DFT results

Q: What does r2SCAN (CP2K, relaxed, arrangements: 3) give for Ge migration along the O-Si⁴⁺-O path at the Si(110)/SiO$_{2}$ interface (model D, around site 8, Si-O-Si angles 127° and 136°)?
A: The formation energy (reference: atom in c-Si) is 4.16 eV.

Task: estimate the HSE06 (VASP, on relaxed structures, repeats: 2x1x1) result for As hopping along O-Si⁴⁺-O at a Si(111)/SiO2 interface, model A (around 8: Si-O-Si 131° and 117°).
Answer: formation energy (reference: atom in c-Si) 3.78 eV

Task: estimate the r2SCAN (CP2K, on a learned potential's structure, mesh: 2) result for the Si diffusion step along Si⁰–Si²⁺–O in SiO$_{2}$/Si(110) interface model D (entry 25, d(Si–Si) = 2.35 Å, ∠Si–O–Si = 134°).
Answer: formation energy (reference: atom in c-Si) 2.49 eV

Task: estimate the HSE06 (VASP, on a learned potential's structure, mesh: 2) result for the Si(III)–NH–Si(III) migration path of P at the Si(110)–SiO$_{2}$ boundary (structure G, bridging O replaced by NH, across site 4, Si–O–Si = 125°).
Answer: formation energy (reference: atom in c-Si) 4.44 eV